First-principles data

According to PBE, Ni4AuCuSn2 (R-3m) (+1.5% biaxial strain in the (0001) plane) has a density of states within about 0.2 eV of the Fermi level of 0.590 states/eV per atom, an energy relative to the unstrained cell of 5.018 meV/atom and a mean in-plane stress, positive in tension of 3.552 GPa. According to LDA, CoNi3B2 (Fmm2) has a density of states within about 0.2 eV of the Fermi level of 0.763 states/eV per atom, a spin polarisation near the Fermi level of -14.07 % and a largest spin moment on one atom of 0.490 μB. At the r2SCAN+D3(BJ) level, Au5FBr4 (I4/mmm) shows a density of states within about 0.2 eV of the Fermi level of 0.303 states/eV per atom. At the PBE level, MnP-type NiSi (-1% biaxial strain in the (001) plane) shows a density of states within about 0.2 eV of the Fermi level of 0.268 states/eV per atom, an energy relative to the unstrained cell of 2.453 meV/atom and a mean in-plane stress, positive in tension of -3.238 GPa. According to PBEsol, AgCu2Al (F-43m) (at 3 GPa) has a density of states within about 0.2 eV of the Fermi level of 0.260 states/eV per atom and a mean Fermi velocity of 12.56 10⁵ m/s. At the LAK level, Sr2Hg4CdIn (R-3m) shows a density of states within about 0.2 eV of the Fermi level of 0.400 states/eV per atom. At the GFN1-xTB (tight binding) level, PbSi3C2Ge2 (Cmm2) (-3% uniaxial strain along [001]) shows a density of states within about 0.2 eV of the Fermi level of 0.279 states/eV per atom, an energy relative to the unstrained cell of 5.578 meV/atom and a uniaxial stress, positive in tension of -3.187 GPa. According to vdW-DF-C09, PbSi2CGe2 (P3m1) (-0.8% biaxial strain in the (0001) plane) has a density of states within about 0.2 eV of the Fermi level of 0.265 states/eV per atom. According to LAK, IrCu3 (Cmmm) (at 4 GPa) has a density of states within about 0.2 eV of the Fermi level of 0.518 states/eV per atom and a mean Fermi velocity of 5.476 10⁵ m/s. At the PBE+rVV10L level, SbSe (P63/mmc) (remark: doubtful) shows a density of states within about 0.2 eV of the Fermi level of 0.518 states/eV per atom and a mean Fermi velocity of 7.219 10⁵ m/s. According to rVV10, Sr2PdZnSi6 (Cm) (at 15 GPa) has a density of states within about 0.2 eV of the Fermi level of 0.217 states/eV per atom. According to r2SCAN, Hf2Ti2MoN5 (I4mm) has a density of states within about 0.2 eV of the Fermi level of 0.403 states/eV per atom.